Computed values

Calculations on rhombohedral LaSbRu2O6 (R32) with PBEsol yield a ΔHf of -1.58 eV/atom.